Within PBE, the FeB-type titanium monosilicide (010) surface [Pnma] (film thickness 7.3 Å) is found to have a ⟨d_NN⟩ of 2.455 angstrom, a geometric slab thickness excluding atomic radii of 5.680 angstrom and a closest atom–atom distance of 2.367 angstrom.
the ThCr2Si2-type BaRu2As2 (101) surface (film thickness 7.9 Å) was studied in r2SCAN, where its vacuum work function equals 4.17 eV.
Within PBE, the RbHg2 (100) surface [Imma] (film thickness 5.3 Å) is found to have a mean density of states in a window of roughly ±0.2 eV centred on E_F of 0.394 states/eV per atom.
TiWCN [P3m1] was studied in PBEsol, where its E_f equals -0.79 eV atom⁻¹.
Within PBE, the Sn3Ge (11-20) surface [P3m1] (H-terminated 6.8 Å slab) is found to have a centre-to-centre vertical distance between the film's highest and lowest atoms other than hydrogen of 4.599 angstrom and a shortest distance between non-H atoms of 2.672 angstrom.
Within r2SCAN, Hf2ZrTiN4 [P2/m] is found to have a lattice constant a of 5.482 angstrom, a b lattice parameter of 3.173 angstrom, a lattice parameter c of 5.484 angstrom and an angle β between the conventional lattice vectors a and c of 109.6 °.
A (001) slab of CaMoO4 (calcium molybdenum oxide) [I41/a] (film thickness 11.1 Å) was studied in r2SCAN, where its γ_surf equals 0.56 J/m2.
Within PBE, SnGe5 [P3m1] is found to have a mean density of states in a window of roughly ±0.4 eV centred on E_F of 0.085 states/eV per atom.
Substitutional Sr on the Cs site in vacancy-ordered double perovskite cesium chlorostannate (1 in every 8 substituted) was studied in PBE, where its average distance from the impurity site to the 12 nearest atoms equals 3.550 angstrom and its relative change in mean atomic volume equals -1.075 %.
The (110) surface of ScGaAlN3 [I4mm] (8.6 Å film) was studied in PBEsol, where its ⟨d_NN⟩ equals 2.032 angstrom, its geometric slab thickness excluding atomic radii equals 6.613 angstrom and its closest atom–atom distance equals 1.974 angstrom.
Y2In2Al3GaO12 [R3] was studied in PBE (remark: doubtful: it includes the strain energy of another functional's geometry), where its ΔE_mix vs. R3 YInGa2O6 and R3 YInAl2O6 equals -0.113 meV atom⁻¹.
Sn2GeSi5 [Pm] was studied in GFN1-xTB (tight binding), where its bulk modulus K equals 79 GPa.